DFT results

Formula  Space group  System  Theory  Remark  Average displacement of first-nearest-neighbor atoms away from the defect site [Å]  Largest atomic shift in the host crystal [Å]
Bi2O2S  Fmmm  neutral Bi vacancy, 25-atom cell  DFT-PBEsol  -  0.118  0.156
MnPd2Li  Fm-3m  neutral Li vacancy, 32-atom cell  DFT-PBEsol  -  -0.045  0.045
rhombohedral Th$_2$Co$_{17}$  -  neutral cobalt vacancy defect (Vac$_\text{Co}$) (site 4 of 4), 38-atom simulation cell  DFT (r2SCAN)  doubtful: the cells may differ in a second way, such as a distortion that only some of them made, so their differences needn't come from the stated change  -0.020  0.275
Ge$_3$Si$_3$N$_8$  R3  neutral nitrogen vacancy defect (Vac$_\text{N}$) (next to 3 Si), 28-atom simulation cell  DFT-PBE  -  0.009  0.127
PdTeSe  P3m1  neutral tellurium vacancy defect (Vac$_\text{Te}$), 27-atom simulation cell  DFT-PBEsol  -  0.001  0.086
CuZnS$_2$  P3m1  neutral copper-on-zinc antisite defect (Cu$_\text{Zn}$), (0001)-oriented, in-plane biaxial strain of +2%, supercell size 36 atoms  DFT-PBEsol  -  -0.063  0.079
strontium orthotitanate (Sr$_2$TiO$_4$)  Immm  neutral oxygen vacancy defect (Vac$_\text{O}$) (site 3 of 3), (100)-oriented, in-plane biaxial strain of -0.75%, supercell size 35 atoms  DFT-PBEsol  -  0.063  0.142
GaAl$_4$As$_3$Sb$_2$  Cm  neutral arsenic-on-aluminum antisite defect (As$_\text{Al}$) (next to 2 As and 2 Sb), 30-atom simulation cell  DFT (r2SCAN)  -  0.129  0.240
bismuth telluride iodide (BiTeI)  P3m1  neutral bismuth vacancy defect (Vac$_\text{Bi}$), 27-atom simulation cell  r2SCAN+D3(BJ)  -  0.002  0.060
LaSbTe  P4/nmm  neutral antimony vacancy defect (Vac$_\text{Sb}$), 24-atom simulation cell  DFT (r2SCAN)  -  -0.003  0.053
Zn$_4$TeSe$_3$  P-43m  neutral tellurium-on-selenium antisite defect (Te$_\text{Se}$), 32-atom simulation cell  DFT-PBE  -  0.131  0.131
Al$_2$SeS  P-6m2  neutral selenium-on-sulfur antisite defect (Se$_\text{S}$), 32-atom simulation cell  PBE+D3(BJ)  -  0.045  0.045
Mo$_2$S$_3$Se  Pm  neutral sulfur vacancy defect (Vac$_\text{S}$) (site 1 of 3), 36-atom simulation cell  r2SCAN+D3(BJ)  -  -0.011  0.091
Cs$_2$SiAs$_2$  Ibam  neutral cesium vacancy defect (Vac$_\text{Cs}$), 30-atom simulation cell  DFT-PBEsol  -  -0.057  0.315
TlTi$_5$Se$_8$  C2/m  neutral titanium vacancy defect (Vac$_\text{Ti}$) (site 3 of 3), 28-atom simulation cell  DFT-PBE  -  -0.032  0.629
B3 aluminium phosphide  -  neutral phosphorus vacancy defect (Vac$_\text{P}$), 54-atom simulation cell  DFT-PBE  -  -0.144  0.144
MgPbCSe  R3m  neutral carbon-on-selenium antisite defect (C$_\text{Se}$), 28-atom simulation cell  DFT-PBEsol  -  -0.410  0.495
titanium orthosilicate (TiSiO$_4$)  P2  neutral oxygen vacancy defect (Vac$_\text{O}$) (site 4 of 6), 36-atom simulation cell  DFT-PBE  -  -0.330  0.369
TaNb$_2$N$_3$  P-6m2  neutral tantalum vacancy defect (Vac$_\text{Ta}$), 24-atom simulation cell  DFT (r2SCAN)  -  0.082  0.115
GeSi3O8  Immm  neutral Ge-on-Si antisite (site 2 of 2), 48-atom cell  DFT-PBEsol  -  0.071  0.080
WMoB$_4$  P-3m1  neutral boron vacancy defect (Vac$_\text{B}$) (site 4 of 4), 48-atom simulation cell  DFT-PBEsol  -  -0.081  0.081
Cu$_2$GaAlO$_4$  C2/m  neutral copper vacancy defect (Vac$_\text{Cu}$), (10-10)-oriented, in-plane biaxial strain of +2.4%, supercell size 32 atoms  DFT-PBEsol  -  0.104  0.108
WMo3Te8  P-6m2  neutral Te vacancy (site 1 of 4), 36-atom cell  rVV10  -  0.482  1.769
Al$_3$GaN$_4$  Pm-3m  neutral aluminum-on-gallium antisite defect (Al$_\text{Ga}$), 32-atom simulation cell  DFT-PBEsol  -  -0.035  0.035